Formula	Symmetry	Case	Method	Remark	Result
ordered Ta₀.₅Nb₀.₅N	C2	-	PBE	-	mean density of states in a window of roughly ±0.4 eV centred on E_F 0.130 states/eV per atom
HfNbSi₂C₄	P3m1	-0.75% uniaxial strain along [0001]	LDA	-	mean density of states in a window of roughly ±0.4 eV centred on E_F 0.265 states/eV per atom
CdMnTe₂	Pmmm	+2.4% shear strain between [010] and [100]	revTPSS	doubtful	mean density of states in a window of roughly ±0.4 eV centred on E_F 0.185 states/eV per atom
HfFe2AlSb	P4mm	-	PBE	-	mean density of states in a window of roughly ±0.4 eV centred on E_F 0.842 states/eV per atom; maximum local spin moment 2.339 μB
Nb₂TiN₃	P2/m	on the lattice of Hf2TiN3	LDA	-	mean density of states in a window of roughly ±0.4 eV centred on E_F 0.523 states/eV per atom
ordered Ta₀.₈₇₅Nb₀.₁₂₅C	C2/m	-	PBE	-	mean density of states in a window of roughly ±0.4 eV centred on E_F 0.323 states/eV per atom; arithmetic mean of the Voigt and Reuss shear moduli 215.7 GPa; Young's modulus E in the Hill approximation 528.8 GPa
Mn₂PCl	P4mm	-	vdW-DF-cx	doubtful	mean density of states in a window of roughly ±0.4 eV centred on E_F 0.404 states/eV per atom
RuIr₂NbO₈	Cmm2	-	PBE	-	mean density of states in a window of roughly ±0.4 eV centred on E_F 0.432 states/eV per atom; electron spin polarization in an energy window around E_F -3.16 %; maximum local spin moment 0.329 μB